First-principles data

NiPdZn2 (P4/mmm) was studied in r2SCAN, where its bandwidth of hyperbolic dispersion equals 0.00 eV and its mean interband ε″ (800–2500 nm) equals 20.
Within r2SCAN, orthorhombic hafnium zirconium nitride (HfZr2N3) (Immm) is found to have a reflectance at 450 nm of 81 %, a reflectance at 550 nm of 92 %, a reflectance at 633 nm of 94 % and a reflectance at 650 nm of 94 %.
trigonal intermetallic Ti2Co4Ga3 (P-3m1) was studied in r2SCAN, where its volume-normalised absorption cross-section of a small spherical particle in water over 400–700 nm equals 8.2 μm²/μm³ and its volume-normalised absorption cross-section of a small spherical particle in water over 700–1350 nm equals 3.6 μm²/μm³.
Within r2SCAN, rhombohedral intermetallic Sc4Ir3Zn (R-3m) is found to have a stiffness matrix element C11 of 243 GPa, a stiffness matrix element C12 of 113 GPa, a stiffness matrix element C13 of 97.6 GPa, a stiffness matrix element C33 of 252 GPa, a stiffness matrix element C44 of 57.3 GPa and a stiffness matrix element C14 of -15.8 GPa.
Within r2SCAN, rhombohedral intermetallic Sr2Ag6Al3 (R-3c) is found to have a Fermi-level density of states of 0.34 per eV per atom.
NaAu(IO3)4 (P1) was studied in r2SCAN, where its average Bader volume per Na atom equals 9.6 Å^3, its average Bader volume per Au atom equals 18.6 Å^3, its average Bader volume per I atom equals 16.3 Å^3 and its average Bader volume per O atom equals 15.7 Å^3.
Within r2SCAN, rhombohedral potassium indium chromium oxide (KInCr2O8) (R-3) is found to have an average Bader charge of K of 0.90 e, an average Bader charge of In of 2.10 e, an average Bader charge of Cr of 2.20 e and an average Bader charge of O of -0.92 e.
rhombohedral Ba2NdSbO6 (R-3) was studied in r²SCAN shifted to the HSE06 gap, where its index of refraction at 589 nm for light polarized perpendicular to the c-axis equals 1.98 and its n (E ∥ c, λ = 589 nm) equals 1.96.
Within r2SCAN, orthorhombic CaZr(PO4)2 (Pnma) is found to have a m_e*[010] of 7.1 m0, an electron effective mass along c of 14 m0 and an electron effective mass along the a axis of 19 m0.
hexagonal Lu5Ge3C (P6_3/mcm) was studied in r2SCAN, where its interband ε_2 at 0.5 eV equals 26, its interband ε_2 at 0.75 eV equals 18, its interband ε_2 at 1 eV equals 19, its interband ε_2 at 1.25 eV equals 28, its interband ε_2 at 1.5 eV equals 21 and its interband ε_2 at 2 eV equals 13.
Within r2SCAN, triclinic Ca(PF6)F (P-1) is found to have an average Bader volume per Ca atom of 12.0 Å^3, an average Bader volume per P atom of 2.1 Å^3 and an average Bader volume per F atom of 13.1 Å^3.
Within r2SCAN, monoclinic calcium lanthanum iridium germanide (CaLaIrGe2) (C2/m) is found to have a Fermi-level density of states of 0.48 per eV per atom.